DFT results

r²SCAN+rVV10 with HSE06 band edges run on cubic Ge(100) covered by cubic ZnTe(100) finished: valence band lineup (ZnTe measured from Ge) = -1.12 eV, conduction band lineup (ZnTe measured from Ge) = 0.245 eV; vs experimental value: the interface of Ge with ZnTe: valence band offset = 0.95 eV (in size), conduction band offset = 0.64 eV (ZnTe's edge is the higher, amorphous Ge on cleaved ZnTe, photoemission)
r²SCAN+rVV10 with HSE06 band edges run on tetragonal ZnGa2Se4(100) covered by cubic ZnS(110) finished: valence band lineup (ZnS measured from ZnGa2Se4) = 0.433 eV, conduction band lineup (ZnS measured from ZnGa2Se4) = 1.41 eV